According to HSE, Pd on Ti's site in tetragonal BaTiO3 (P4mm) (remark: the perfect host is probably unstable at 0 K; a further charge may be stable; a lower state may be missing) has a lowest stable charge of -3 e.
At the r²SCAN+rVV10 with HSE06 band edges level, bismuth incorporated on the indium sublattice (Bi<sub>In</sub>) in zinc blende indium antimonide (remark: a further charge may be stable; this method missed its lab check) shows a lowest stable charge of 0.00 e.
According to DD-RSH-CAM, antimony incorporated on the cadmium sublattice (Sb<sub>Cd</sub>) in cubic cadmium telluride (remark: a lower state may be missing; a charge may not be stable; a further charge may be stable) has a lowest stable charge of -1 e.
According to r²SCAN+rVV10 with HSE06 band edges, yttrium incorporated on the magnesium sublattice (Y<sub>Mg</sub>) in Mg<sub>3</sub>CdTe<sub>4</sub> (No. 215) (chemically ordered alloy) (remark: a further charge may be stable; this method missed its lab check) has a lowest stable charge of -1 e.
At the r²SCAN with HSE06 band edges level, rhodium incorporated on the lead sublattice (Rh<sub>Pb</sub>) in tetragonal lead titanate (No. 99) shows a lowest stable charge of -1 e.
At the DD-RSH-CAM level, niobium incorporated on the aluminum sublattice (Nb<sub>Al</sub>) in ScAl<sub>7</sub>N<sub>8</sub> (No. 8) (alloy with ordered site occupancy, 2a crystallographic site with 4 adjacent nitrogen atoms, 1.91 Å away on average) (remark: a charge may not be stable) shows a lowest stable charge of -2 e.
At the r²SCAN with HSE06 band edges level, the palladium interstitial (Pd<sub>i</sub>) in zinc blende cadmium sulfide (remark: a lower state may be missing; a further charge may be stable) shows a lowest stable charge of 0.00 e.
At the HSE level, the cobalt interstitial (Co<sub>i</sub>) in monoclinic arsenic triselenide (No. 14) (remark: a lower state may be missing; a charge may not be stable; a further charge may be stable; this method missed its lab check) shows a lowest stable charge of -2 e.
According to r²SCAN+rVV10 with HSE06 band edges, the platinum interstitial (Pt<sub>i</sub>) in wurtzite cadmium selenide (remark: a lower state may be missing; a further charge may be stable) has a lowest stable charge of 0.00 e.
At the r²SCAN+rVV10 with HSE06 band edges level, the ruthenium interstitial (Ru<sub>i</sub>) in Al<sub>2</sub>SbAs (No. 115) (chemically ordered alloy) (remark: a lower state may be missing) shows a lowest stable charge of 0.00 e.
According to DD-RSH-CAM, the tungsten interstitial (W<sub>i</sub>) in B-niobium pentoxide (remark: a lower state may be missing; a further charge may be stable; this method missed its lab check) has a lowest stable charge of 0.00 e.
According to DD-RSH-CAM, Sn on S's site in Ge4Se3S (P-1) (an ordered alloy) (remark: a further charge may be stable; a lower state may be missing) has a lowest stable charge of -2 e.
At the DD-RSH-CAM level, the tantalum interstitial (Ta<sub>i</sub>) in Zn<sub>4</sub>SeS<sub>3</sub> (No. 215) (chemically ordered alloy) (remark: a lower state may be missing; this method missed its lab check) shows a lowest stable charge of -1 e.
According to HSE, the gold interstitial (Au<sub>i</sub>) in molybdenite (molybdenum disulfide) (No. 194) (remark: a lower state may be missing; a charge may not be stable; this method missed its lab check) has a lowest stable charge of -1 e.
At the r²SCAN with HSE06 band edges level, Cr on Al's site in InAl3P4 (P-43m) (an ordered alloy) (remark: a charge may not be stable; this method missed its lab check) shows a lowest stable charge of -2 e.